First-principles data

Task: estimate the DFT (PBEsol) result for the Ti_Sc defect (site 1 of 3) in YSc3O6 (No. 146) (1 in 12).
Answer: total magnetic moment per cell 0.999 μB and maximum atom-resolved spin moment 0.705 μB

Q: What does r2SCAN meta-GGA give for the V_Br⁰ defect in rock salt rubidium bromide (No. 225) (32-atom cell) (remark: doubtful)?
A: The total magnetic moment per cell is 1 μB.

Q: What does DFT-LDA give for the I_Se defect (site 2 of 3) in a sheet of W2Mo2S5Se3 (11.1% I)?
A: The total magnetic moment per cell is 1 μB and the maximum atom-resolved spin moment is 0.501 μB.

Task: estimate the DFT-LDA result for the N_O defect (site 4 of 4) in SrPbTi2O6 (No. 25) (16.7% N) (remark: doubtful: the moment doesn't fit the electron count, so bands are partly filled on this k-mesh).
Answer: total magnetic moment per cell 0.809 μB and maximum atom-resolved spin moment 0.214 μB

Q: What does revPBE give for the Zr_Y defect in LiYSe2 (No. 166) (25% Zr) (remark: doubtful: the moment doesn't fit the electron count, so bands are partly filled on this k-mesh)?
A: The total magnetic moment per cell is 0.655 μB and the maximum atom-resolved spin moment is 0.373 μB.

Q: What does r2SCAN meta-GGA give for a neutral Si vacancy in SiO2 (Fddd) (36-atom cell)?
A: The total magnetic moment per cell is 4 μB and the maximum atom-resolved spin moment is 0.863 μB.

Task: estimate the SCAN result for the Ga_Sb⁰ defect (next to 2 Ga and 2 In) in InGa2Sb3 (No. 8) (30-atom cell) (remark: doubtful).
Answer: total magnetic moment per cell 0.250 μB and maximum atom-resolved spin moment 0.027 μB

Task: estimate the TPSS result for the In_Cd defect (site 1 of 5) in ordered CdS0.6Se0.4 (No. 160) (6.67% In) (remark: doubtful: the moment doesn't fit the electron count, so bands are partly filled on this k-mesh).
Answer: total magnetic moment per cell 0.706 μB and maximum atom-resolved spin moment 0.111 μB

Task: estimate the DFT (PBEsol) result for the Bi_Sb defect in CsMnSb (No. 129) (1 in 8).
Answer: total magnetic moment per cell 0.000 μB and maximum atom-resolved spin moment 3.798 μB

Q: What does PBE+D3 give for the Bi_Si defect in beta-silicon nitride (1 in 12) (remark: doubtful)?
A: The total magnetic moment per cell is 0.500 μB and the maximum atom-resolved spin moment is 0.091 μB.

Q: What does DFT (PBEsol) give for the P_O defect (site 2 of 2) in layered Li2MnO3 (1 in 18)?
A: The total magnetic moment per cell is 1 μB and the maximum atom-resolved spin moment is 2.343 μB.

Task: estimate the PBE+D3(BJ) result for the Sb_Se defect (site 1 of 3) in In3GaSe3S (No. 156) (1 in 12) (remark: doubtful).
Answer: total magnetic moment per cell 0.335 μB and maximum atom-resolved spin moment 0.081 μB

Q: What does revPBE give for Pb substituting for Cr in NaLiCr2O4 (P-1) (1 in 8)?
A: The total magnetic moment per cell is 2 μB and the maximum atom-resolved spin moment is 2.704 μB.

Q: What does DFT (PBEsol) give for Te substituting for Cl in Na2HCl (R-3m) (under -0.8% of biaxial strain in the (0001) plane ({111} on the underlying cubic axes), 1 in 7)?
A: The total magnetic moment per cell is 0.999 μB and the maximum atom-resolved spin moment is 0.404 μB.

Q: What does PBEsol+D3(BJ) give for the N_i⁰ defect in Al2NP (No. 160) (under +0.75% of biaxial strain in the (0001) plane (on the ordered crystal's own axes), 28-atom cell) (remark: doubtful: the moment doesn't fit the electron count, so bands are partly filled on this k-mesh)?
A: The total magnetic moment per cell is 0.724 μB and the maximum atom-resolved spin moment is 0.290 μB.

Task: estimate the RPBE result for the As_S defect in Al4Te2SeS (No. 6) (1 in 4).
Answer: total magnetic moment per cell 1 μB and maximum atom-resolved spin moment 0.498 μB

Task: estimate the mBJ result for the P_Te defect in CaTe2 (No. 205) (1 in 16).
Answer: total magnetic moment per cell 1 μB and maximum atom-resolved spin moment 0.300 μB

Q: What does DFT (PBE) give for the V_Bi⁰ defect in rhombohedral bismuth ferrite (No. 161) (30-atom cell)?
A: The total magnetic moment per cell is 1.003 μB and the maximum atom-resolved spin moment is 3.678 μB.

Q: What does r2SCAN+rVV10 give for the P_O defect in ceria (CeO2) (No. 225) (1 in 16)?
A: The total magnetic moment per cell is 1 μB and the maximum atom-resolved spin moment is 0.287 μB.

Task: estimate the r2SCAN meta-GGA result for the F_i⁰ defect in ordered Hf0.25Zr0.75S2 (No. 1) (24-atom cell).
Answer: total magnetic moment per cell 1 μB and maximum atom-resolved spin moment 0.214 μB

Q: What does r2SCAN meta-GGA give for the Bi_Sr⁰ defect in a sheet of SrBiTe2F (20-atom cell)?
A: The total magnetic moment per cell is 1 μB and the maximum atom-resolved spin moment is 0.367 μB.

Task: estimate the DFT (PBE) result for the C_N defect (site 2 of 2) in YSc2N3 (No. 71) (16.7% C) (remark: doubtful).
Answer: total magnetic moment per cell 0.084 μB and maximum atom-resolved spin moment 0.024 μB

Q: What does DFT (PBEsol) give for the Mg_Si defect (site 4 of 9) in ordered Ge0.1Si0.9 (No. 160) (1 in 36) (remark: doubtful)?
A: The total magnetic moment per cell is 0.142 μB and the maximum atom-resolved spin moment is 0.017 μB.

Task: estimate the TPSS result for Hf substituting for Ta (site 2 of 2) in YLuTa2O8 (P2) (1 in 4).
Answer: total magnetic moment per cell 1 μB and maximum atom-resolved spin moment 0.204 μB